{"formula": "Rh(acac)(cod) adsorbed on Rh(111) precovered with 5.1 H per nm²", "case": "1.57 nm² cell, acac: acetylacetonate, cod: 1,5-cyclooctadiene", "xc": "rev-vdW-DF2", "minimum Rh-Rh bond length between adsorbate and surface [Å]": 3.03, "nearest surface Rh distance from adsorbate C [Å]": 2.16, "nearest surface Rh distance from adsorbate O [Å]": 2.09, "longest C-C bond length in the adsorbate [Å]": 1.54, "maximum Rh-O bond length within the adsorbate [Å]": 2.13, "maximum C-O bond length within the adsorbate [Å]": 1.39}